Simulation summary

HoCu₂Si₂ in I4/mmm by r2SCAN → formation energy per atom -0.6 eV/atom
C₁₀H₁₀Cl₅FeN₂ in Ama2 by r²SCAN+rVV10 → formation energy per atom -0.3 eV/atom